We ran SCAN on Ba2Ga2O5 [No. 74] (remark: doubtful) and found that its hole effective mass (harmonic mean over directions) is 1.885 mₑ.
We ran MACE-MPA-0 (machine-learned potential) on Ni4Pt4Cu [I4/mmm] (-1.5% biaxial strain in the (110) plane) and found that its strain energy is 4.315 meV/atom and its average in-plane stress (σ_xx + σ_yy)/2 (tensile > 0) is -3.578 GPa.
We ran mTASK on N2O [No. 62] and found that its calculated minimum vertical band gap is 7.767 eV.
When InAl3NAs3 [No. 156] is calculated with r2SCAN, the ΔH_f is -0.34 eV/atom.
We ran rVV10 on Al2Te2ClBr [Cm] and found that its lowest zone-centre optic mode frequency (negative when imaginary) is 34.94 cm^-1.
We ran PBEsol on SrCuMnGe2 [No. 22] (I-4m2 atomic arrangement) and found that its length of lattice vector a is 5.942 Å, its unit-cell edge length b is 5.946 Å, its unit-cell parameter c is 10.43 Å, its ρ is 6.330 g cm⁻³ and its avg. NN distance r_NN is 2.618 Å.
We ran HSE06 on CrOs3 [Pmmn] and found that its calculated band gap E_g is 0.00 eV.
When Sc2Fe2Al [Immm] is calculated with PET-OMat-S (machine-learned potential) (remark: without LO-TO splitting), the highest Γ-point phonon frequency is 354 cm^-1.
We ran RS-DDH on Ca2AuO2Cl [No. 166] ((0001)-plane biaxial strain: +2%) (remark: doubtful: the k-points may have missed a band edge, or a crossing of bands) and found that its calculated band gap E_g is 4.90 eV.
When Au2Al2C3 [No. 160] (under 3 GPa) is calculated with r2SCAN, the length of lattice vector a is 3.372 Å, the unit-cell parameter c is 27.94 Å, the ρ is 8.761 g cm⁻³, the avg. NN distance r_NN is 1.994 Å, the shortest Al–X distance (X in the first shell) is 1.953 Å and the maximum first-shell Al–neighbour separation r_max is 2.101 Å.
We ran optB88-vdW on Pb4GeS2Se3 [No. 166] and found that its volume is 28.3 Å³ per atom.
When Mn2AlB2 MAB phase (uniaxially strained by -1% along [001]) is calculated with PBEsol, the net spin moment is 0.12 μB/atom.